Simulation summary

According to SCAN, Hf3W3C5 in Cm has a density of electronic states g(E) within roughly 0.4 eV on either side of the Fermi level of 0.343 states/eV per atom.
At the GGA-PBE level, Mn3Fe3Sn2 in P-6m2 (+3% biaxial strain in the (0001) plane, other dimensions held) (remark: doubtful: the cell may not be fully relaxed) shows a mean nearest-neighbor separation of 2.593 Å, a distance from tin to the closest atom in its first coordination shell of 2.746 Å and a maximum first-shell Sn–neighbour separation r_max of 2.829 Å.